{"formula": "hexagonal InGaO3(10-10) slab", "sg": "P63/mmc", "case": "11.5 Å film", "xc": "PBE+D3(BJ)", "ionisation energy [eV]": 5.87}